First-principles data

r2SCAN gives a potassium hexafluoroarsenate(10-11) slab (space group R-3) (half a layer of K termination above F) a shift of the outer K atoms toward the vacuum, relative to the slab midplane of -0.48 Å.
r2SCAN+rVV10 gives the (0001) surface of Mn3Cr2Te8 (space group P-3m1) (ending in half a plane of Cr over 3 Te) a shift of the outer Cr atoms toward the vacuum, relative to the slab midplane of -0.10 Å.
r2SCAN gives a MgFeIr4Ga2(101) slab (space group P4/mmm) (half a layer of MgFe termination above 2 Ir) a shift of the outer Mg atoms toward the vacuum, relative to the slab midplane of 0.03 Å and a shift of the outer Fe atoms toward the vacuum, relative to the slab midplane of -0.21 Å.
r2SCAN+rVV10 predicts that a PtPb3Bi(210) slab (space group P42/mnm) (Pb termination above Pb and 2 Pb) has a shift of the outer Pb atoms toward the vacuum, relative to the slab midplane of 0.34 Å.
r2SCAN+rVV10 gives a Sb2S(0001) slab (space group P-3m1) (Sb termination above Sb and S) a shift of the outer Sb atoms toward the vacuum, relative to the slab midplane of 0.03 Å.
r2SCAN gives a stannite copper cadmium germanium sulfide(110) slab (half a layer of Cu termination above S) a shift of the outer Cu atoms toward the vacuum, relative to the slab midplane of -0.66 Å.
r2SCAN predicts that the (100) surface of GeF3 (space group Fm-3m) (ending in F over Ge2F4) has a shift of the outer F atoms toward the vacuum, relative to the slab midplane of -0.27 Å.
r2SCAN predicts that a NaMgAs(100) slab (space group P4/nmm) (NaMgAs termination above NaMgAs) has a shift of the outer Na atoms toward the vacuum, relative to the slab midplane of -0.30 Å, a shift of the outer Mg atoms toward the vacuum, relative to the slab midplane of -0.04 Å and a shift of the outer As atoms toward the vacuum, relative to the slab midplane of -0.06 Å.